DFT results

Within r²SCAN, Pd2Ni3 (R-3m, No. 166) (remark: the magnetic order is undecided) is found to have a magnetic moment of 0.00 μB per atom.
AgMg3PdP3O12 (Imma, No. 74) was studied in r2SCAN+rVV10, where its magnetic moment equals 0.00 μB per atom.
Zr2AsN2 (C2/c) was studied in r²SCAN, where its magnetic moment equals 0.00 μB per atom.
Cu18Au6TlTe (Pmmm) was studied in r²SCAN, where its magnetic moment equals 0.00 μB per atom.